When TiW2Mo4Al (R3m) (-1% uniaxial strain along [0001]) is calculated with PET-OMat-S (machine-learned potential), the energy relative to the unstrained structure is 1.191 meV/atom and the applied uniaxial stress (σ > 0 for tension) is -2.468 GPa.
We ran PET-OMat-S (machine-learned potential) on Nb₃Si₂ (P4/mbm, No. 127) (under biaxial strain of -3% in the (110) plane, other dimensions fixed) and found that its energy relative to the unstrained structure is 41.57 meV/atom and its average in-plane normal stress (+ tensile, − compressive) is -14.83 GPa.
When RhSn₂ (I4/mcm, No. 140) ((110) plane strained biaxially by +1%) is calculated with MACE-MPA-0 (machine-learned potential), the energy relative to the unstrained structure is 2.535 meV/atom and the average in-plane normal stress (+ tensile, − compressive) is 1.970 GPa.
We ran PET-OMAD-S (machine-learned potential) on Ir₇Pt (Fmm2, No. 42) (under uniaxial strain of +1.5% in the [001] direction) and found that its energy relative to the unstrained structure is 4.806 meV/atom and its applied uniaxial stress (σ > 0 for tension) is 6.703 GPa.
We ran mBEEF on Mg5Pd4Pt (P4/mmm) (+2.25% shear strain between [100] and [001]) and found that its energy relative to the unstrained structure is 1.956 meV/atom and its σ_shear is 1.815 GPa.
We ran DFT-PBEsol on TiSiO₄ (Pmmm, No. 47) (under biaxial strain of -3% in the (001) plane, other dimensions fixed) and found that its energy relative to the unstrained structure is 41.50 meV/atom and its average in-plane normal stress (+ tensile, − compressive) is -25.35 GPa.
When Ga₆NP₅ (P3m1, No. 156) ((0001) plane strained biaxially by -1%) is calculated with DFT-r2SCAN, the energy relative to the unstrained structure is 2.549 meV/atom and the average in-plane normal stress (+ tensile, − compressive) is -2.188 GPa.
When BTe (Fmm2, No. 42) (+3.38% shear, axes [010] and [100]) is calculated with DFT (LDA), the energy relative to the unstrained structure is 1.464 meV/atom and the σ_shear is 0.675 GPa.
When Ga₃Al₂PSb₄ (R3m, No. 160) (-3.6% strain along [11-20], no Poisson relaxation) is calculated with MACE-MPA-0 (machine-learned potential), the energy relative to the unstrained structure is 11.27 meV/atom and the applied uniaxial stress (σ > 0 for tension) is -3.640 GPa.
We ran PET-OMat-S (machine-learned potential) on arsenopyrite-type IrN₂ (+1% strain along [010], no Poisson relaxation) and found that its energy relative to the unstrained structure is 2.394 meV/atom and its applied uniaxial stress (σ > 0 for tension) is 8.188 GPa.
When Ag₃TlZrS₄ (P-43m, No. 215) ((001) plane strained biaxially by -0.5%) is calculated with SevenNet-l3i5 (machine-learned potential), the energy relative to the unstrained structure is 0.184 meV/atom and the average in-plane normal stress (+ tensile, − compressive) is -0.207 GPa.
When akimotoite (MgSiO3) (R-3) (-1.5% uniaxial strain along [1-100]) is calculated with DFT-PBEsol, the energy relative to the unstrained structure is 2.436 meV/atom and the applied uniaxial stress (σ > 0 for tension) is -5.633 GPa.
When Fe₆Pt₅Ni (Immm, No. 71) ((100) plane strained biaxially by +2%) is calculated with SevenNet-0 (machine-learned potential), the energy relative to the unstrained structure is 5.067 meV/atom and the average in-plane normal stress (+ tensile, − compressive) is 2.931 GPa.
When defect chalcopyrite CdAl₂Se₄ ((001) plane strained biaxially by -0.8%) is calculated with DFT-r2SCAN, the energy relative to the unstrained structure is 0.524 meV/atom and the average in-plane normal stress (+ tensile, − compressive) is -0.361 GPa.
We ran DFT (LDA) on pyrite-type PbO₂ (Pa-3, No. 205) (under uniaxial strain of +2% in the [111] direction) and found that its energy relative to the unstrained structure is 2.810 meV/atom and its applied uniaxial stress (σ > 0 for tension) is 3.823 GPa.
When BaGa₂B₂O₇ (Cmcm, No. 63) ((001) plane strained biaxially by -3%) is calculated with MACE-MPA-0 (machine-learned potential), the energy relative to the unstrained structure is 15.00 meV/atom and the average in-plane normal stress (+ tensile, − compressive) is -6.335 GPa.